DFT results

Calculations on an O atom (neighbours Ga at 1.80 Å (which has 4 O), Ga at 1.86 Å (3 O), Zn at 2.03 Å (5 O); 3.07 Å from the defect) at an O vacancy (charge +1; the missing O was bonded to 2 Ga and 1 Zn; nearest metals Ga at 1.7 Å, Ga at 2.9 Å, Zn at 3.0 Å, Ga at 3.0 Å and Ga at 3.7 Å) in amorphous Ga-Zn-O with Ga:Zn = 1:1 with HSE06 on r2SCAN geometries (remark: not checked against measurements; a learned potential made the glass; this form is never the stable one in HSE06) yield a ¹⁷O a<sub>iso</sub> of -53.7 MHz, a ¹⁷O HFC tensor principal value of least magnitude of -44.2 MHz, an intermediate-magnitude ¹⁷O A-tensor principal component of -44.9 MHz and a largest-magnitude ¹⁷O A-tensor principal component of -71.8 MHz.